formula & space group & case & functional & remark & highest phonon wavenumber at q = 0 (without LO–TO splitting) [cm⁻¹] \\
\hline
SnGa4Sb2Te & I-42m & at 4 GPa & LDA & without LO-TO splitting & 260 \\